{"formula": "Pt2PdSn6", "sg": "P-3m1, no. 164", "xc": "DFT-PBEsol", "bulk elastic modulus [GPa]": 103}
{"formula": "ordered SnS1.25Te0.75", "sg": "P3m1, no. 156", "case": "neutral S-site vacancy (VS) (site 3 of 5), 36-atom supercell", "xc": "DFT (LDA)", "near-Fermi-level density of states (DOS, window half-width ≈ 0.4 eV) [states/eV per atom]": 0.463}